Formula & System & Method & Remark & C_Q (e²qQ/h) of ⁶⁷Zn [MHz] \\
\hline
amorphous InGaZnO4 of low density (4.75 g/cm³) & Zn atom (bonded to 3 O; 2.56 Å from the defect) at an O vacancy holding two H (charge +2; as one H on metal and a hydroxyl; the missing O was bonded to 1 Ga and 2 Zn; nearest metals Ga at 1.8 Å, Zn at 2.5 Å, Zn at 2.8 Å, In at 3.1 Å and Ga at 3.7 Å) & LAK on r2SCAN geometries & such values missed their lab check; a learned potential made the glass & 54.9 \\